Computed values

When the P_C–P_Si pair in 4H-SiC (space group P63mc) (4H polytype, charge 0, on the C site with 4 Si at 1.88 to 1.90 Å and the Si site with 4 C at 1.88 to 1.89 Å, atom: C with 1 P at 1.81 Å and 3 Si at 1.89 to 1.90 Å, 1.8 Å from the defect) is calculated with HSE06 ΔSCF on r²SCAN geometries (remark: such values missed their lab check), the C 1s core-level shift relative to the same site in the perfect crystal is 0.29 eV and the ΔE_B(C 1s) relative to the perfect-crystal C site average is 0.27 eV. We ran PBEsol ΔSCF on r²SCAN+rVV10 geometries on a C atom (bonded to 3 H and Si; C-Si 1.88 Å) of intact adsorbed SiMe2(NMe2)2 on a-Al2O3 with OH coverage of 7.2 nm⁻² (at a coverage of 0.90/nm²) (remark: not checked against measurements; one small patch, and a learned potential made the glass; the surface is metastable, as it has a lower form) and found that its ΔBE(C 1s) relative to C bonded to 3 H and 1 Si in Me2Si(NMe2)2(g) is 0.58 eV. We ran PBEsol ΔSCF on r²SCAN+rVV10 geometries on a C atom (in a molecule with no bond to the surface; bonded to 3 H and C) of intact adsorbed BuSH on a-SiO2 with OH coverage of 4.1 nm⁻² (at a coverage of 0.69/nm²) (remark: not checked against measurements; one small patch, and a learned potential made the glass; the surface is metastable, as it has a lower form) and found that its core-level C 1s binding-energy shift (relative to C bonded to 3 H and C in gaseous BuSH) is -1.19 eV. We ran RPBE ΔSCF on r²SCAN+rVV10 geometries on a C atom (bonded to 3 H and In; one of 3 alike) of intact adsorbed InMe3 on O(2×2)/Ru(0001) surface with hcp-site O at 1/4 ML coverage (at a coverage of 0.99/nm²) (remark: not checked against measurements; at best metastable, as a reacted form is lower) and found that its C 1s XPS chemical shift vs. gas-phase In(CH3)3 (C bonded to 3 H and In) after adding the surface's pre-adsorption work function is -1.71 eV.